Computed values

crystal  space group  case  theory  remark  result
Cs4KZn3F12  Im-3m  -  r2SCAN  -  interband ε2 (3 eV) 1.1; interband ε2 (5 eV) 0.01
orthorhombic SrCaGaGe  Amm2  -  r2SCAN  -  nearest neighbours (Ga–Ge) 2.61 Å; nearest neighbours (Ca–Ga) 3.20 Å; nearest neighbours (Sr–Ge) 3.24 Å
orthorhombic Sr<sub>2</sub>PbF<sub>6</sub>  Immm  -  r2SCAN  -  electron density of states mass 1.7 m_e; effective density of conduction states at 300 K 5.4e+19 per cm³; distance to the next conduction band 0.75 eV; hole mass 3.4 m_e; hole density of states mass 6.2 m_e; effective density of valence states at 300 K 3.8e+20 per cm³
Ga2Al2Sn  I4/mmm  119Sn Mössbauer spectrum  r2SCAN  -  isomer shift against CaSnO3 or SnO2 (Sn) 3.20 mm/s; quadrupole splitting (Sn) 0.69 mm/s; field gradient Vzz (Sn) -8.30 ×10²¹ V/m²; field gradient's asymmetry (Sn) 0.00
SrMg2Au3  Cmcm  -  r2SCAN  -  quadrupole coupling size (Mg) 5.49 MHz; highest NQR line (Mg) 1.62 MHz
tetragonal Ta<sub>2</sub>IrPd  P4/mmm  -  r2SCAN  metallic, and in good metals electrons carry most of the heat  bulk over shear modulus 2.46; longitudinal sound speed 4.74 km/s; transverse sound speed 2.44 km/s; mean sound speed 2.73 km/s; Debye temperature 323 K; minimum lattice thermal conductivity 0.84 W/(m K)
orthorhombic Ba<sub>3</sub>SeS<sub>2</sub>  Immm  -  r²SCAN+rVV10  -  formation energy -2.42 eV per atom
Ag2PbFeF8  P2/m  -  r²SCAN+U  -  site moments (Ag) -0.31 μB; site moments (Fe) 4.08 μB
monoclinic Ag<sub>2</sub>PbOsCl<sub>8</sub>  P2/m  -  r²SCAN+rVV10  -  calculated band gap 0.00 eV
monoclinic NiRhSb<sub>6</sub>  C2/m  -  r²SCAN+rVV10  -  states at the Fermi level per eV per atom of its element (Ni 3d) 0.63; states at the Fermi level per eV per atom of its element (Rh 4d) 0.38; states at the Fermi level per eV per atom of its element (Sb 5s) 0.071; states at the Fermi level per eV per atom of its element (Sb 5p) 0.23
K3Y2USe6  C2/m  -  r²SCAN+rVV10  -  mean electron effective mass 0.49 electron masses
monoclinic MgZn<sub>3</sub>Al  P2<sub>1</sub>/m  -  r2SCAN  -  volume 16.3 Å³ per atom
Zr2Ni2InSb  Pm  -  r2SCAN  -  volume 19.0 Å³ per atom
SrAlAmO4  I4mm  -  r2SCAN  -  distance to the next valence band of its spin 0.15 eV
monoclinic Co<sub>3</sub>V(PO<sub>4</sub>)<sub>4</sub>  Pm  -  HSE06  -  calculated least direct gap 1.63 eV
tetragonal CaPt<sub>4</sub>Sn<sub>2</sub>  P4<sub>2</sub>/mnm  -  r2SCAN  -  resistivity times mean free path along worst axis 30.1 ×10⁻¹⁶ Ω m²
cubic Ba<sub>4</sub>CrPa<sub>3</sub>O<sub>12</sub>  Im-3m  -  r2SCAN  -  site moments (Cr) 2.54 μB; site moments (Pa) -0.48 μB
rhombohedral CaSc<sub>2</sub>MgAu<sub>4</sub>  R-3m  -  r2SCAN  -  states at the Fermi level per eV per atom of its element (Ca 3d) 0.41; states at the Fermi level per eV per atom of its element (Sc 3d) 0.98; states at the Fermi level per eV per atom of its element (Au 5d) 0.070
trigonal CuAsTeO<sub>6</sub>  P-31c  -  r2SCAN  -  nearest neighbours (As–O) 1.86 Å; nearest neighbours (Te–O) 1.96 Å; nearest neighbours (Cu–O) 2.24 Å
orthorhombic PrPtAl  Pnma  -  r2SCAN  -  mean Bader basin volume (Pr) 20.3 Å³; mean Bader basin volume (Pt) 32.9 Å³; mean Bader basin volume (Al) 10.7 Å³
Sr2InOsO6  P21/c  -  r2SCAN  -  mean Bader basin volume (Sr) 15.9 Å³; mean Bader basin volume (In) 11.0 Å³; mean Bader basin volume (Os) 10.6 Å³; mean Bader basin volume (O) 13.0 Å³
MnLa₂C₂  C2/m  -  r2SCAN  -  states at the Fermi level per eV per atom of its element (La 5d) 0.35; states at the Fermi level per eV per atom of its element (La 4f) 0.047; states at the Fermi level per eV per atom of its element (Mn 3d) 0.59; states at the Fermi level per eV per atom of its element (C 2p) 0.13
monoclinic Tl<sub>2</sub>AgPu<sub>3</sub>O<sub>12</sub>  C2/m  -  r²SCAN shifted to the HSE06 gap  -  refractive index at long wavelengths 2.41; electronic permittivity 5.80; refractive index at 589 nm 2.73; birefringence at long wavelengths 0.144; birefringence at 589 nm 0.379; onset of direct absorption at 1 per μm 2.20 eV
RbAgYCl6  C2  -  r²SCAN+rVV10  -  electron mass (along b) 9.2 m_e; electron mass (along a) 25 m_e
tetragonal Sr<sub>2</sub>Au<sub>3</sub>SnGe<sub>4</sub>  P-4m2  -  r2SCAN  -  reflectance (450 nm) 49 %; reflectance (550 nm) 56 %; reflectance (633 nm) 54 %; reflectance (650 nm) 54 %
NaMnP  P4/nmm  -  r2SCAN  -  hole mass (in the ab plane) 0.55 m_e; hole mass (along c) 19 m_e
monoclinic CmI<sub>2</sub>Cl  C2/m  -  HSE06  -  calculated band gap 3.87 eV
tetragonal In<sub>2</sub>SnBi  P4mm  -  r²SCAN+rVV10  -  nearest neighbours (Bi–Bi) 3.29 Å; nearest neighbours (In–In) 3.29 Å; nearest neighbours (Sn–Sn) 3.29 Å
monoclinic YSc  Cm  -  r2SCAN  -  formation energy 0.04 eV per atom
monoclinic Hf<sub>2</sub>TiNi<sub>2</sub>Pd<sub>2</sub>As<sub>4</sub>  Pm  -  r2SCAN  -  electrons per atom (filled shells, Hf 5d) 3.1; band centre from the Fermi level (filled shells, Hf 5d) -3.35 eV; electrons per atom (filled shells, Ti 3d) 2.9; band centre from the Fermi level (filled shells, Ti 3d) -2.29 eV; electrons per atom (filled shells, Ni 3d) 8.9; band centre from the Fermi level (filled shells, Ni 3d) -2.40 eV
rhombohedral CaUAs<sub>2</sub>  R-3m  -  r²SCAN+rVV10  -  formation energy -1.28 eV per atom
Hf2TaAu  P4/mmm  -  r2SCAN  -  formation energy -0.25 eV per atom